Computed values

At the PBEsol on r2SCAN geometries level, a K dopant on a W site in WN [#221] (chemical potentials bounded by the elemental phases or spontaneous vacancy formation, competing compounds not considered) (remark: not checked against measurements) shows a solution energy of K under W-rich conditions, relative to bulk K of 7.69 eV and a solution energy of K under N-rich conditions, relative to bulk K of 6.60 eV.
According to PBEsol on r2SCAN geometries, an extra La atom in amorphous SiOₓ with x = 1.75 (charge 0, mean over cells' lowest sites) (remark: not checked against measurements; the glass is a bond-switching model) has a solution energy relative to bulk La of 0.47 eV and a solution energy relative to a free lanthanum atom of -4.27 eV.
At the optB86b-vdW on r2SCAN geometries level, an Au dopant on an Al site in V2AlC [#194] (remark: not checked against measurements) shows a solution energy of Au relative to bulk Au and bulk Al of 0.40 eV.
According to DFT (r2SCAN), a Be dopant on a Pt site in PtAl2 [#225] (remark: not checked against measurements) has a solution energy of Be relative to bulk Be and bulk Pt of 2.90 eV.